DFT results

adsorbed Mo2 cluster on an α-cristobalite SiO2(101) slab with areal densities of 2.4 nm⁻² for OSi(CH3)3 and 2.4 nm⁻² for OH, lowest flat-lying form; r²SCAN+rVV10 (remark: an atom lies within the surface); shortest Mo-Mo bond length in the cluster 2.02 Å; shortest distance to a surface O atom 2.51 Å; cluster net charge from Bader analysis 0.22 e; sum of the Hirshfeld spin moments of the cluster atoms 0.1 μB; cluster–support adhesion energy, E_adh (gas-phase cluster fixed in the adsorbed geometry as reference, positive for binding) 0.81 eV